First-principles data

Sb on Ga's site in zinc-blende GaP in F-43m (charge -1, spin 1/2, about C3v symmetry, nucleus: P with 3 Ga at 2.32 to 2.35 Å and 1 Sb at 2.59 Å, 2.59 Å from the atom with the most spin, mean of 3 alike) was studied in hybrid DFT (HSE06) (remark: the isotropic part lacks core polarization), where its eigenvalue of A(³¹P) closest to zero equals -8.73 MHz, its ³¹P principal hyperfine coupling constant (intermediate in magnitude) equals -9.16 MHz and its ³¹P principal hyperfine coupling constant (largest in magnitude) equals 47.2 MHz.